1. ordered Ge0.75Si0.25O2 [Pmm2]: PBE energy relative to the Immm ordering 3.574 meV atom⁻¹
2. ordered Sn0.25Si0.75O2 [Cmmm]: PBEsol (remark: doubtful: it includes the strain energy of another functional's geometry) energy relative to the Immm ordering -13.76 meV atom⁻¹